Calculated properties

monoclinic Li$_6$MnFe$_2$O$_6$ [C2/m] by HSE06 hybrid DFT → magnitude of the largest Mn magnetic moment within atomic spheres 4.18 μB, magnitude of the largest Fe magnetic moment within atomic spheres 3.41 μB, magnitude of the largest O magnetic moment within atomic spheres 0.12 μB
Nb5VRh2 [P-4m2] by r2SCAN meta-GGA → Nb 4d orbital occupancy per atom 4.2, Nb 4d-band center vs. E$_F$ (occupied states) -2.28 eV, V 3d orbital occupancy per atom 3.8, V 3d-band center vs. E$_F$ (occupied states) -1.51 eV, Rh 4d orbital occupancy per atom 8.1, Rh 4d-band center vs. E$_F$ (occupied states) -3.27 eV
Ba2AuIn [P21/m] by r2SCAN meta-GGA → ΔH$_f$ -0.62 eV/atom
orthorhombic Cs$_2$Mn$_2$Cl$_7$ [Cmmm] by HSE06 hybrid DFT → magnitude of the largest Mn magnetic moment within atomic spheres 4.07 μB